First-principles data

With r²SCAN, we obtain for a silver-for-aluminum substitution in Al6Ge5 [R-3c] (1 out of 24) (remark: doubtful) a substitution energy of 1.1 eV.
With GGA-PBEsol, we obtain for a niobium-for-hafnium substitution in HfNiP [Pnma] (1 out of 8) a substitution energy of 0.6 eV.
Calculations on Pd substituting for Ni in Co2NiB [C2] (1 in 8) with HSE (remark: doubtful: it includes the strain energy of another functional's geometry) yield a substitution energy of 0.2 eV.
With r²SCAN, we obtain for a carbon-for-nitrogen substitution in Hf2ZrAgN [P2/m] (1 out of 6) a substitution energy of 1.7 eV.
Calculations on an indium-for-tin substitution (site 2 of 3) in AuCu2Sn3 [P-3m1] (1 out of 18) with PET-OMat-S (machine-learned potential) yield a substitution energy of -0.1 eV.
Calculations on a copper-for-scandium substitution (site 2 of 3) in B-type scandium(III) oxide [C2/m] (1 out of 12) with GGA-PBEsol yield a substitution energy of 8.3 eV.
With GGA-PBEsol, we obtain for Al substituting for B in AlB2-type YB2 [P6/mmm] (1 in 16) a substitution energy of 1.8 eV.
Calculations on a lithium-for-palladium substitution in Pt5Pd [P4/mmm] (1 out of 4) with GGA-PBEsol yield a substitution energy of -1.2 eV.